Simulation summary

Zr2TiCu, (110)-oriented film, ~11 Å thick, outermost Cu replaced by Ag; GGA-PBEsol; DOS near E_F (about ±0.2 eV): 1.161 states/eV per atom
PdAl in P2_13; v2-sregTM (remark: doubtful); DOS near E_F (about ±0.2 eV): 0.252 states/eV per atom
Ca5LaN4 in C2/m, (010) surface, 7.2 Å film; r2SCAN+SOC; DOS near E_F (about ±0.2 eV): 0.277 states/eV per atom
Ca3ZrPd4 in P4/mmm, (110) surface, 7.2 Å film; HSE (remark: doubtful); DOS near E_F (about ±0.2 eV): 0.413 states/eV per atom
(10-10) Hf6GaBi2 surface in P-62m, film thickness 19.7 Å; HSE; DOS near E_F (about ±0.2 eV): 0.497 states/eV per atom
(10-10) Zr6CO2 surface in P-31m, film thickness 14.6 Å; LDA; DOS near E_F (about ±0.2 eV): 0.862 states/eV per atom
(1 0 0) Hf2MoSi2 surface in P4/mbm, film thickness 6.6 Å; GGA-PBEsol; DOS near E_F (about ±0.2 eV): 0.907 states/eV per atom
BiTeSe4 in P-1; HSEsol; DOS near E_F (about ±0.2 eV): 0.462 states/eV per atom
(1 0 0) TlSe-type In0.5Ga0.5Se surface in I4/mcm, film thickness 12.1 Å; HSE; DOS near E_F (about ±0.2 eV): 0.140 states/eV per atom
(1 1 0) Ni4ZnAl3 surface in P4/mmm, film thickness 4.0 Å; AM05 (remark: doubtful); DOS near E_F (about ±0.2 eV): 0.667 states/eV per atom
(11-20) YNiAl4Ge2 surface in R-3m, film thickness 4.1 Å; GGA-PBEsol; DOS near E_F (about ±0.2 eV): 0.369 states/eV per atom
NiAg2Al5 in R3m; HSE12; DOS near E_F (about ±0.2 eV): 0.314 states/eV per atom
LaYRuCu, (110)-oriented film, ~7 Å thick, outermost Cu replaced by Ag; HSE; DOS near E_F (about ±0.2 eV): 0.642 states/eV per atom
SnAu in Pm-3m, (110) surface, 14.8 Å film; GGA-PBEsol; DOS near E_F (about ±0.2 eV): 0.444 states/eV per atom
PtV2Se6 in C2/m, sheet, 2 layers; r2SCAN+D3(BJ); DOS near E_F (about ±0.2 eV): 0.330 states/eV per atom; spin polarization around the Fermi energy: 50.43 %; maximum spin magnetic moment on a single atom: 1.356 μB
NiCu, (001) film, about 8 Å thick ({10-11} on the underlying hexagonal axes), with Co for the outermost Cu; GGA-PBEsol; DOS near E_F (about ±0.2 eV): 1.462 states/eV per atom; spin polarization around the Fermi energy: -76.90 %; maximum spin magnetic moment on a single atom: 1.834 μB
PrTlTe2 in R-3m; r²SCAN; DOS near E_F (about ±0.2 eV): 1.071 states/eV per atom; average v_F: 1.010 10⁵ m/s; spin polarization around the Fermi energy: 93.60 %; maximum spin magnetic moment on a single atom: 2.016 μB
(1 0 1) Mg2Y3Sc surface in P4/mmm, film thickness 3.5 Å; LDA; DOS near E_F (about ±0.2 eV): 2.572 states/eV per atom
YAu2In in P6_3/mmc; r2SCAN+SOC; DOS near E_F (about ±0.2 eV): 0.451 states/eV per atom
PtAl4Ge, (101) film, about 14 Å thick (on the ordered crystal's own axes); GGA-PBEsol; DOS near E_F (about ±0.2 eV): 0.256 states/eV per atom
(1 0 0) Ag7Cu surface in Cmmm, film thickness 11.7 Å; HSE; DOS near E_F (about ±0.2 eV): 0.215 states/eV per atom
Zr2PS2 in R-3m; LDA; DOS near E_F (about ±0.2 eV): 0.405 states/eV per atom; G_H: 34.57 GPa; Hill Young's modulus E_H: 86.77 GPa; elastic modulus C11: 168.2 GPa; elastic modulus C12: 48.34 GPa; elastic modulus C13: 21.31 GPa
(0 0 1) YAu2 surface in I4/mmm, film thickness 17.9 Å; GGA-PBEsol; DOS near E_F (about ±0.2 eV): 0.509 states/eV per atom
Mn2TiSe4 in Cm; HSE; DOS near E_F (about ±0.2 eV): 0.074 states/eV per atom; spin polarization around the Fermi energy: 94.31 %; maximum spin magnetic moment on a single atom: 4.545 μB
(1 0 0) FeRh2Sn surface in I4/mmm, film thickness 8.2 Å; HSE03; DOS near E_F (about ±0.2 eV): 0.453 states/eV per atom; maximum spin magnetic moment on a single atom: 3.665 μB
(11-20) Cr2ZnC surface in R-3m, film thickness 8.4 Å; GGA-PBEsol; DOS near E_F (about ±0.2 eV): 0.882 states/eV per atom; spin polarization around the Fermi energy: 21.56 %; maximum spin magnetic moment on a single atom: 2.309 μB
(11-20) FeCo3Ni2 surface in P3m1, film thickness 3.7 Å; HSE; DOS near E_F (about ±0.2 eV): 0.172 states/eV per atom; spin polarization around the Fermi energy: 27.48 %; maximum spin magnetic moment on a single atom: 3.294 μB
(1 1 0) ScAuZnIn surface in F-43m, film thickness 11.7 Å; HSE; DOS near E_F (about ±0.2 eV): 0.316 states/eV per atom
(1 1 0) Ir2PdGa3 surface in P4/mmm, film thickness 8.2 Å; HISS (remark: doubtful); DOS near E_F (about ±0.2 eV): 0.411 states/eV per atom
Ti2In2N in R-3m; HISS; DOS near E_F (about ±0.2 eV): 0.410 states/eV per atom
(1 0 0) HfNiGe2 surface in P4/nmm, film thickness 3.8 Å; SOGGA (remark: doubtful); DOS near E_F (about ±0.2 eV): 0.837 states/eV per atom
(1 1 0) ZrPdNiSn surface in F-43m, film thickness 4.5 Å; r²SCAN; DOS near E_F (about ±0.2 eV): 0.761 states/eV per atom